V_O at the 180° (010) DW in polar o-phase HfO₂ (Pca2_1), same tetragonal distortion in both domains, no polar-layer offset, q = +1, defect at nonpolar parent coordinates (0.25, 0.25, 0.25), 4-coordinate O site, 53 Å² of DW per defect, DW motion without O leaving its cation tetrahedron
functional: HSE06 on r2SCAN+rVV10 geometries
remark: not checked against measurements; uncorrected for its images' field, which can attract the wall
barrier to the wall stepping through the defect in the more favourable direction: 0.038 eV
energy barrier for the DW to step through the point defect, hard direction of motion: 0.406 eV
largest overall uphill energy for the domain wall to get past the defect, easier of the two directions: 0.724 eV
overall barrier to wall passage through the defect, higher-barrier direction: 0.727 eV

La-for-Al substitution at the (101̄0) 180° domain wall of wurtzite-structure AlN, IDB* boundary (zigzag), defect carrying charge 0, sheet density of one defect per 185 Å², wall translated with a flat profile
functional: r2SCAN on r2SCAN+rVV10 geometries
remark: not checked against measurements; the path didn't fully converge
barrier to the wall stepping through the defect in the more favourable direction: 6.005 eV
energy barrier for the DW to step through the point defect, hard direction of motion: 6.110 eV
largest overall uphill energy for the domain wall to get past the defect, easier of the two directions: 6.162 eV
overall barrier to wall passage through the defect, higher-barrier direction: 6.234 eV

proton on O at the 180° domain wall on (110) in tetragonal PbTiO₃, epitaxially strained to SrTiO₃ (a and b fixed), charge state q = +1, defect at fractional coordinates (0.5, 0.5, 0) of the non-polar parent cell, one defect per 91 Å² of wall
functional: HSE06 on r2SCAN+rVV10 geometries
remark: not checked against measurements; uncorrected for its images' field, which can attract the wall; may not be converged with the cell's length
barrier to the wall stepping through the defect in the more favourable direction: 0.080 eV
energy barrier for the DW to step through the point defect, hard direction of motion: 0.082 eV
largest overall uphill energy for the domain wall to get past the defect, easier of the two directions: 0.615 eV
overall barrier to wall passage through the defect, higher-barrier direction: 0.615 eV